BiAsTe3 (R3m) by r2SCAN+D3(BJ) → formation energy -0.10 eV per atom
TiMnPt2 (P4/mmm) by MS2 (remark: doubtful: it includes the strain energy of another functional's geometry) → formation energy -0.78 eV per atom